Computed values

r2SCAN meta-GGA gives Al on Si's site next to B on Si's site in β-Si3N4 [P63/m] (in its lowest form at each charge) (remark: the pair may not be bound; not checked against measurements) a lowest principal value of the elastic dipole (positive if it expands the crystal) (charge -2, Fermi level at the valence band top) of -5.2 eV, a middle principal value of the elastic dipole (positive if it expands the crystal) (charge -2, Fermi level at the valence band top) of -2.0 eV and a highest principal value of the elastic dipole (positive if it expands the crystal) (charge -2, Fermi level at the valence band top) of -1.0 eV. RPBE//r2SCAN+rVV10 predicts that the etch step (*Si)(*SiH)SiCl2 + HCl(g) → (*Si)SiCl3 + *SiH2 (HCl breaking the Si-Si chain bond; once the site has reacted with 1 HCl) on Si(110), with one H on each top Si atom (1.25 nm² cell) (remark: not checked against measurements) has an adsorption energy before reaction (negative if bound) of 0.03 eV. PBEsol ΔSCF on r2SCAN+rVV10 geometries predicts that a C atom (bonded to 3 H and N; C-N 1.45 Å) of intact adsorbed Mo(NMe2)4 on bare Mo(110) (coverage 0.89 per nm²) (remark: its lab check passed, but had no case like this; partly dissociated, with a bond stretched by over 18%; the hole is probably overscreened in this small cell; a charge-transfer final state, so the main line may lie higher) has a core-level C 1s binding energy (from the Fermi level, calibrated to one measured line) of 286.32 eV. HSE06 on r2SCAN geometries gives Ge (Fd-3m) doped with 1.56 at.% substitutional Zn (6.8×10²⁰ cm⁻³) (periodic neutral impurities, r2SCAN lattice of the undoped host, spin-orbit coupling neglected, conduction band minimum taken at the L point) (remark: not checked against measurements) a Fermi level below the valence band edge (undoped host with as many holes in rigid bands) of 0.489 eV and a density of states at the Fermi level (undoped host with as many holes in rigid bands) of 4.7e+21 per eV per cm³. HSE06 hybrid DFT gives the beryllium-germanium pair (Be_Al–Ge_Al) in wurtzite aluminum nitride (ground-state configuration in each charge state) (remark: its two charges lie on unlike sites or axes; not checked against measurements) a transition level above valence band (+1/0) of 0.45 eV, a pressure coefficient of the transition level's height above the valence band (+1/0) of -17 meV/GPa and a pressure coefficient of the transition level's depth below the conduction band (+1/0) of 60 meV/GPa. r2SCAN+rVV10 with HSE06 band edges predicts that palladium in an interstitial position (Pd_i) in gamma-indium monoselenide (remark: a lower state may be missing; less sure for a partly filled d or f shell) has a transition level above valence band (+1/0) of 0.15 eV and a transition level below conduction band (+1/0) of 1.00 eV. ωB97M-V/SMD//B3LYP-D4 predicts that Ge(OH)3-GeH3 as a germanium cluster model, Ge-Ge bond oxidized by H2O2(aq) with NH3(aq) (3 more explicit waters, c(etchant) = 1 mol/L, etchant preassembled, oxidation in multiple steps) (remark: this method missed its lab check; the change with temperature is unreliable; probably too high, as this functional overestimates saddles with a long O-O bond; ωB97M-V's barriers for Ge and SiGe are far above those from measured etch rates) has a Gibbs energy barrier at 80 °C (largest rise from the reactants or any minimum reached first) of 116.7 kJ/mol and a log10 of the Eyring rate per bond in s⁻¹ (80 °C, 1 mol/L of preassociated etchant) of -4.4. LDA on r2SCAN+rVV10 geometries gives a free-standing (001) film of 5 cation layers cut from antipolar orthorhombic (Pbca) HfO2 (indexed on a 10.0 × 5.2 × 5.0 Å cell, bare) (remark: not checked against measurements; it may have no barrier to the lower form; only metastable) a surface energy (mean of both faces) of 2.02 J/m2, an energy relative to the bulk monoclinic (P21/c) phase of 684.6 meV per cation and a magnitude of the difference between its faces' vacuum levels of 0.00 eV. LAK on r2SCAN geometries predicts that a Zn atom (bonded to 4 O; 2.55 Å from the defect) at interstitial H (charge +1; as a hydroxyl; nearest metals Zn at 2.4 Å, Zn at 2.5 Å, Zn at 2.6 Å, Ga at 2.9 Å and Zn at 3.2 Å) in a-In–Ga–Zn–O with cation ratio In:Ga:Zn = 2:1:3 (remark: such values missed their lab check; a learned potential made the glass; includes a lasting rearrangement of the glass) has a quadrupole coupling C_Q of ⁶⁷Zn of 11.5 MHz. LAK on r2SCAN geometries gives an In atom (bonded to 5 O; 3.12 Å from the defect) at interstitial H (charge -1; as a hydroxyl; nearest metals Zn at 2.4 Å, Zn at 2.5 Å, Zn at 2.5 Å, Zn at 2.6 Å and In at 3.0 Å) in amorphous ternary oxide containing indium and zinc in a mole ratio of 2 to 1 (remark: such values missed their lab check, which had only other elements; a learned potential made the glass; it may ionize in a larger cell; metals trap two of the electrons, and in HSE06 such forms are almost never as stable as charge +1) a quadrupole coupling C_Q of ¹¹⁵In of -302 MHz. r2SCAN meta-GGA gives N on O's site next to interstitial Li in beta-Ga2O3 [C2/m] (charge 0, on the O site with 4 Ga at 1.87 to 2.07 Å) (remark: such values missed their lab check) an initial-state O 1s binding-energy shift from the perfect crystal (one atom 1.4 Å from the defect's centre) of -0.12 eV, an initial-state O 1s binding-energy shift from the perfect crystal (one atom 1.7 Å from the defect's centre) of -0.27 eV, an initial-state O 1s binding-energy shift from the perfect crystal (one atom 2.5 Å from the defect's centre) of 0.14 eV, an initial-state O 1s binding-energy shift from the perfect crystal (one atom 2.8 Å from the defect's centre) of -0.30 eV, an initial-state O 1s binding-energy shift from the perfect crystal (one atom 3.3 Å from the defect's centre) of 0.25 eV and an initial-state O 1s binding-energy shift from the perfect crystal (one atom 3.5 Å from the defect's centre) of -0.12 eV. PBEsol on rescaled r2SCAN geometries gives a free-standing (10-10) slab, 1.27 nm thick, of Ti (titanium) [P6_3/mmc] (10-atomic-layer slab, Ti-terminated on both sides with an unrelaxed first interlayer spacing of 0.85 Å) (remark: functionals differ widely on its moments) a largest atomic magnetic moment of 0.27 μB, a lowest atomic magnetic moment (negative if opposed to the largest) of -0.02 μB and a net sum of the atomic magnetic moments (per 10-atom cell) of 0.92 μB. r2SCAN+rVV10 predicts that a single molybdenum adatom on aluminum (111) subjected to 3% in-plane biaxial compression (remark: functionals disagree on its spin) has a distance to the nearest Al atom (at the easiest hop's saddle) of 2.41 Å, a height above the clean surface's outermost atom (at the easiest hop's saddle) of 1.75 Å and a magnitude of its Hirshfeld spin moment (at the easiest hop's saddle) of 2.44 μB. r2SCAN+rVV10//rev-vdW-DF2 predicts that the dissociation of AlH(CH3)2* into Al(CH3)2* and H* on the Al-terminated Al3Ta(110) surface precovered with 17.2 Al atoms/nm² (surface cell area 1.4 nm²) (remark: the same calculation in rev-vdW-DF2 missed its lab check on clean surfaces' barriers) has an activation barrier from the adsorbed reactant of 0.49 eV, a reverse activation barrier from the separately adsorbed products of 0.61 eV, an energy of the transition state relative to the gas-phase reactant of -0.76 eV and an energy of the transition state less that on the clean surface, both relative to the gas of 0.65 eV. HSE06 on r2SCAN geometries predicts that Cu_Si at the Si core of the basal-plane 90° Shockley partial dislocation in SiC (silicon carbide) [P6_3mc] (4H polytype, Burgers vector 1/3⟨1-100⟩, line along ⟨11-20⟩, glide plane (0001), core structure: glide set, with the single-period reconstruction, one defect per 12.3 Å of line) (remark: not checked against measurements) has a transition level above the bulk valence band (-1/-2, in the bulk) of 1.87 eV and a transition level above the bulk valence band (-2/-3, in the bulk) of 2.77 eV. r2SCAN+rVV10 gives the band of the symmetric C-H stretch of CH3 bonded to Si (3 modes per cell) at the reacting site after the step SiMe3(NMe2) → SiMe3* + NMe2* on bare Rh(111) (1.0 nm² cell) (remark: not checked against measurements; the product may have lower forms) an infrared intensity (per cell, field normal to the surface) of 4.6 km/mol. transition-state theory on rev-vdW-DF2//r2SCAN+rVV10 predicts that the reaction AsH3(g) → AsH2* + H* (dissociative adsorption; AsH2 goes to the Ga rest atom and H to the Ga adatom) at an adatom and the nearest rest atom (bare Ga and bare Ga) on clean GaN(0001) 2x2, Ga adatom model (1.05 nm² surface cell) (remark: r2SCAN+rVV10 missed its lab check on barriers) has a log10 of the rate of crossing the barrier in s⁻¹ (from the gas at 1 Torr, per free site, 700 °C) of 3.8, a log10 of the rate of crossing the barrier in s⁻¹ (from the gas at 1 Torr, per free site, 900 °C) of 3.7, a log10 of the rate of crossing the barrier in s⁻¹ (from the gas at 1 Torr, per free site, 1100 °C) of 3.6, a log10 of the rate constant of crossing the barrier in s⁻¹ (from the adsorbed state, 700 °C) of 10.6, a log10 of the rate constant of crossing the barrier in s⁻¹ (from the adsorbed state, 900 °C) of 11.0 and a log10 of the rate constant of crossing the barrier in s⁻¹ (from the adsorbed state, 1100 °C) of 11.3. PBE0-D3(BJ)/SMD//B3LYP-D4 gives the aqueous cleavage of the Si-N bond of Si(NH2)2(OH)-N(SiH3)2 (a cluster model of silicon nitride) by HO2⁻ (keeping its O-O bond) (3 further explicit waters, etchant at 1 mol/L, an alternative to the lowest path found, associative path) (remark: this method missed its lab check; ωB97M-V's Si-N barriers are far below those from measured etch rates) a Gibbs energy barrier at 25 °C (largest rise from the reactants or any minimum reached first) of 65.5 kJ/mol. r2SCAN on r2SCAN+rVV10 geometries predicts that a C atom (in C4O4W; bonded to O and W, and to 3 Ta of the surface; C-O 1.40 Å, C-W 2.26 Å, C-surface Ta 2.10 to 2.38 Å; one of 2 alike) of the adsorbed product of the step W(CO)5* → W(CO)4* + CO* (earlier: W(CO)6 dissociates at its bond to CO) on bare Ta(110) surface (areal coverage of 0.81 per square nanometer) (remark: the product may have lower forms) has a Bader charge of C (ground state) of -0.50 e, a Bader charge of C (with the core hole, counting its charge) of -0.85 e and an adsorbate's gain of Bader electrons with the core hole (which overstates the charge transfer) of 0.98. ωB97X-D3(BJ) predicts that the gas-phase ligand exchange RuH(O)F3 + SiH4 → RuH2(O)F2 + SiH3F (remark: a species has a lower, rearranged form) has an activation entropy at 298 K and 1 bar (from separated reactants, singlet path) of -149.0 J/(mol K) and a zero-point contribution to the activation enthalpy (from separated reactants, singlet path) of 5.8 kJ/mol. DFT-LDA gives a bilayer of α-In2Se3-type In2S3 (fourfold side down) on α-In2Se3-type In2S3 (fourfold side up) midway between AcBbA BcCaB and AcBbA CaAbC stacking (out-of-plane pressure of 4 GPa, stacking labeled bottom to top, anions in uppercase) (remark: not checked against measurements; a layer's own planes slip at some shifts, so it may keep its form only by symmetry) an energy (enthalpy) relative to AcBbA BcCaB stacking of 64.58 meV per unit cell and an interlayer spacing between the facing atomic planes of 2.564 Å. LAK ΔSCF on r2SCAN geometries predicts that an O atom (neighbours Zn at 1.95 Å (which has 5 O), Zn at 1.97 Å (4 O), Zn at 2.09 Å (4 O), In at 2.12 Å (5 O)) in a-In–Ga–Zn–O with cation ratio In:Ga:Zn = 1:4:1 (no defects, quench #4) (remark: not checked against measurements; a learned potential made the glass) has a core-level O 1s binding-energy shift (relative to its element's mean in the defect-free film) of -0.46 eV. r2SCAN+rVV10 on rev-vdW-DF2 geometries predicts that an ordered monolayer of the amine C4H11N (R-NH2 → RNH2*, R = butyl) on clean rhenium (0001) surface (5.08 molecules/nm², 1 per cell) (remark: this kind of calculation missed its lab check; such changes were mostly too negative) has a change in work function on coating of -3.20 eV. DFT (PBEsol) gives a 5-atom Nb cluster on bare β-Mo2N(001) (lowest form found, unreacted with the surface) (remark: the same calculation in r2SCAN+rVV10 missed its lab check) a binding energy per atom against isolated adatoms (positive if bound) of 0.73 eV, an energy to detach one atom as an isolated adatom of 0.80 eV and an energy per atom relative to the bulk metal of 0.88 eV.